zinc blende aluminium phosphide | DFT (r2SCAN) | hole effective mass (harmonic mean over directions): 0.364 m0
Mo4Se4TeS3 (space group Cm), +3% uniaxial strain along [100] | DFT (LDA) | hole effective mass (harmonic mean over directions): 1.161 m0
BaPbSn2O6 (space group P4/mmm) | DFT (r2SCAN) (remark: doubtful) | hole effective mass (harmonic mean over directions): 1.445 m0
Mg6Zn2Te7Se (space group Imm2), -2.25% equibiaxial strain in (001) | TPSS | hole effective mass (harmonic mean over directions): 0.430 m0